DFT results

a freestanding 10-cation-layer (010) slab cleaved from bulk C2/m β-Ga₂O₃ (Miller indices based on a 12.2 × 3.0 × 5.8 Å unit cell, replacement of 3 O with 2 N, 2 such per 69 Å² cell on each surface) was studied in r2SCAN+rVV10 (remark: not checked against measurements; it may have no barrier to the lower form; only metastable), where its ECN of cation layer 7 from the higher-vacuum-level face equals 4.8, its ECN of cation layer 8 from the higher-vacuum-level face equals 4.6, its ECN of cation layer 9 from the higher-vacuum-level face equals 4.4 and its ECN of cation layer 10 from the higher-vacuum-level face equals 3.5. One impact of a neutral 25 eV Ar atom on bare a-Al₂O₃ (incident along the normal, aimed at a point 0.1 Å from the highest Al atom, on a line that passes 0.10 Å from Al 0.5 Å below the top and 1.69 Å from O at the top, slab at 0 K, at the moment of the greatest force on the projectile) was studied in PBEsol on r2SCAN geometries (remark: not checked against measurements; one trajectory, not a mean; a learned potential made the glass), where its potential energy with respect to the substrate at rest and the projectile at infinite separation equals 12.79 eV.